Calculated properties

r2SCAN gives Mg8In3 [C2/m] a mean Bader charge on magnesium atoms of 1.14 e and a mean Bader charge on indium atoms of -3.04 e.

r2SCAN predicts that Fe2PtAu [P4/mmm] has a mean Bader charge on iron atoms of 0.71 e, a mean Bader charge on platinum atoms of -0.80 e and a mean Bader charge on gold atoms of -0.62 e.

r2SCAN predicts that Ca6MgAl [I4/mmm] has a mean Bader charge on calcium atoms of 0.70 e, a mean Bader charge on magnesium atoms of -1.64 e and a mean Bader charge on aluminum atoms of -2.59 e.

r2SCAN predicts that LiSrBiS3 [P2_1/m] has a mean Bader charge on lithium atoms of 0.87 e, a mean Bader charge on strontium atoms of 1.56 e, a mean Bader charge on bismuth atoms of 1.38 e and a mean Bader charge on sulfur atoms of -1.27 e.

r2SCAN gives LiNd4Ge4 [Pnma] a mean Bader charge on lithium atoms of 0.86 e, a mean Bader charge on neodymium atoms of 1.40 e and a mean Bader charge on germanium atoms of -1.62 e.

r2SCAN gives Hf4ZnGaC2 [P-6m2] a mean Bader charge on hafnium atoms of 1.66 e, a mean Bader charge on zinc atoms of -1.04 e, a mean Bader charge on gallium atoms of -1.09 e and a mean Bader charge on carbon atoms of -2.26 e.

r2SCAN predicts that Y3InAl [Cmcm] has a mean Bader charge on indium atoms of -1.56 e and a mean Bader charge on aluminum atoms of -1.41 e.

r²SCAN+rVV10 predicts that ZrSnSeS3 [Pmn2_1] has a mean Bader charge on zirconium atoms of 2.20 e, a mean Bader charge on tin atoms of 1.58 e, a mean Bader charge on selenium atoms of -0.74 e and a mean Bader charge on sulfur atoms of -1.01 e.

r2SCAN predicts that RuZn7 [Fm-3m] has a mean Bader charge on ruthenium atoms of -0.57 e and a mean Bader charge on zinc atoms of 0.08 e.

r2SCAN gives Ac2TcO5 [I4/m] a mean Bader charge on actinium atoms of 2.31 e, a mean Bader charge on technetium atoms of 1.77 e and a mean Bader charge on oxygen atoms of -1.28 e.

r2SCAN gives MnNiAs4 [P2/m] a mean Bader charge on manganese atoms of 0.80 e, a mean Bader charge on nickel atoms of 0.14 e and a mean Bader charge on arsenic atoms of -0.23 e.

r2SCAN predicts that NaLi4Cu3F12 [Im-3] has a mean Bader charge on sodium atoms of 0.92 e, a mean Bader charge on lithium atoms of 0.92 e, a mean Bader charge on copper atoms of 1.45 e and a mean Bader charge on fluorine atoms of -0.74 e.